Simulation summary

compound & space group & case & method & remark & result & observed \\
\hline
Rh-Cu-Al compound Rh5CuAl4 & P4/mmm, No. 123 & neutral Cu antisite on the Rh site (Cu(Rh)) (next to 4 Al and 4 Cu), 40-atom host supercell & DFT (PBEsol) & - & near-Fermi-level density of states (DOS, window half-width ≈ 0.4 eV) 0.304 states/eV per atom & - \\
yttrium manganese oxide (YMn2O6) & P-31m, No. 162 & Zn on the Mn site (Zn(Mn)), 1/6 substitution & r2SCAN meta-GGA & - & near-Fermi-level density of states (DOS, window half-width ≈ 0.4 eV) 0.449 states/eV per atom; spin polarization near EF 96.61 %; cell spin magnetic moment 10 Bohr magnetons; largest atomic spin magnetic moment 2.386 Bohr magnetons & - \\
tungsten molybdenum chromium carbide (W4Mo3CrC8) & Amm2, No. 38 & neutral Mo-site vacancy (V(Mo)) (site 3 of 3), 32-atom host supercell & optB86b-vdW & - & near-Fermi-level density of states (DOS, window half-width ≈ 0.4 eV) 0.314 states/eV per atom & - \\
Sc3PtNi2 & P4/mmm & Zr substituting for Sc (8-fold site), 1 in 12 & r2SCAN meta-GGA & - & near-Fermi-level density of states (DOS, window half-width ≈ 0.4 eV) 0.644 states/eV per atom & - \\
SnGe3Si9C & Cm, No. 8 & - & HSE06 hybrid DFT & - & near-Fermi-level density of states (DOS, window half-width ≈ 0.4 eV) 0.051 states/eV per atom; mixing energy relative to Ge4Si9C and Sn4Si9C in the Cm structure 12.44 meV/atom & - \\
zirconium oxide (Zr4O) & R-3, No. 148 & neutral O-site vacancy (V(O)) (site 1 of 2), 30-atom host supercell & r2SCAN meta-GGA & - & near-Fermi-level density of states (DOS, window half-width ≈ 0.4 eV) 0.642 states/eV per atom & - \\
Y-Rh-Zn compound YRh2Zn3 & P6/mmm, No. 191 & neutral Y-site vacancy (V(Y)), 36-atom host supercell & HSE06 hybrid DFT & - & near-Fermi-level density of states (DOS, window half-width ≈ 0.4 eV) 0.377 states/eV per atom & - \\
lanthanum osmium boride (LaOs2B2) & Fddd, No. 70 & neutral La antisite on the Os site (La(Os)), 30-atom host supercell & SG4 & - & near-Fermi-level density of states (DOS, window half-width ≈ 0.4 eV) 0.341 states/eV per atom & - \\
Ti-Ni-Cu compound Ti2Ni3Cu3 & R32, No. 155 & neutral Ni antisite on the Ti site (Ni(Ti)), 32-atom host supercell & HISS & - & near-Fermi-level density of states (DOS, window half-width ≈ 0.4 eV) 0.386 states/eV per atom & - \\
tantalum tungsten molybdenum nitride (TaWMo2N4) & C2, No. 5 & neutral Mo-site vacancy (V(Mo)) (site 2 of 2), 24-atom host supercell & r²SCAN+SOC & - & near-Fermi-level density of states (DOS, window half-width ≈ 0.4 eV) 0.300 states/eV per atom & - \\
RuB & P-6m2 & In substituting for Ru, 1 in 18 & DFT-LDA & - & near-Fermi-level density of states (DOS, window half-width ≈ 0.4 eV) 0.338 states/eV per atom & - \\
Mo-Pt-Ni compound MoPtNi4 & F-43m, No. 216 & Zn on the Ni site (Zn(Ni)), 1/16 substitution & r²SCAN+rVV10 & - & near-Fermi-level density of states (DOS, window half-width ≈ 0.4 eV) 0.934 states/eV per atom & - \\
Ca-Au-Sn compound Ca5Au2Sn & Fmmm, No. 69 & neutral Sn antisite on the Ca site (Sn(Ca)) (site 1 of 3), 32-atom host supercell & HSE06 hybrid DFT & - & near-Fermi-level density of states (DOS, window half-width ≈ 0.4 eV) 0.482 states/eV per atom & - \\
AuAl & Pnma & Ag substituting for Au, 12.5% Ag & DFT (PBEsol) & doubtful: the cells may differ in a second way, such as a distortion that only some of them made, so their differences needn't come from the stated change & near-Fermi-level density of states (DOS, window half-width ≈ 0.4 eV) 0.226 states/eV per atom & - \\
Ti-Ni compound Ti3Ni4 & R-3, No. 148 & Hf on the Ti site (Hf(Ti)), 1/12 substitution & HSEsol & - & near-Fermi-level density of states (DOS, window half-width ≈ 0.4 eV) 0.483 states/eV per atom & - \\
platinum palladium silicide (Pt6Pd4Si5) & C2, No. 5 & Ni on the Pt site (Ni(Pt)) (site 5 of 6), 1/12 substitution & r²SCAN+rVV10 & - & near-Fermi-level density of states (DOS, window half-width ≈ 0.4 eV) 0.347 states/eV per atom & - \\
Ba-Sc-Au compound BaScAu & P4/nmm, No. 129 & Hf on the Sc site (Hf(Sc)), 1/8 substitution & HSE06 hybrid DFT & - & near-Fermi-level density of states (DOS, window half-width ≈ 0.4 eV) 1.060 states/eV per atom & - \\
ZrAuGa & P3m1 & - & r2SCAN meta-GGA & - & near-Fermi-level density of states (DOS, window half-width ≈ 0.4 eV) 0.282 states/eV per atom & - \\
TiMoSe3Te & P3m1, No. 156 & S on the Se site (S(Se)) (site 2 of 3), 1/12 substitution & HSE06 hybrid DFT & - & near-Fermi-level density of states (DOS, window half-width ≈ 0.4 eV) 0.218 states/eV per atom & - \\
Mg3In & P63/mmc & neutral In-on-Mg antisite, 24-atom cell & DFT (PBEsol) & - & near-Fermi-level density of states (DOS, window half-width ≈ 0.4 eV) 0.416 states/eV per atom & - \\
Ti-Rh-Al compound TiRhAl5 & P4/mmm, No. 123 & neutral Rh-site vacancy (V(Rh)), 28-atom host supercell & r²SCAN+rVV10 & - & near-Fermi-level density of states (DOS, window half-width ≈ 0.4 eV) 0.402 states/eV per atom & - \\
Heusler MnCo2Si & Fm-3m, No. 225 & - & r2SCAN meta-GGA & - & near-Fermi-level density of states (DOS, window half-width ≈ 0.4 eV) 0.308 states/eV per atom; largest atomic spin magnetic moment 3.150 Bohr magnetons & ordered moment 3.6 μB (L21, for Mn) \\
Sc2NO & R-3m, No. 166 & neutral Sc-site vacancy (V(Sc)), 28-atom host supercell & r2SCAN meta-GGA & - & near-Fermi-level density of states (DOS, window half-width ≈ 0.4 eV) 0.232 states/eV per atom & - \\
Li-Cu-Ag-Zn compound LiCu2Ag2Zn4 & Immm, No. 71 & - & MN15-L & - & near-Fermi-level density of states (DOS, window half-width ≈ 0.4 eV) 0.255 states/eV per atom & - \\